Simulation summary

Task: estimate the r2SCAN+rVV10 result for a surface Si atom (bonded to 3 Si, and to F of the adsorbate; 2.9 Å below the adsorbate-free surface's top heavy atom; one of 2 alike) beside reacted ClF3 (split into Cl (on Si) and 3 × F (on Si)) on Si(100)-2×1 surface saturated with H–Si–Si–NH2 dimers, all oriented the same way within a row (coverage 0.85 per nm²) (remark: other products may be lower).
Answer: lower end of the Si–Si bond-length range 2.33 Å, largest bonded Si–Si distance 2.39 Å and Si–F(ads) bond length 1.62 Å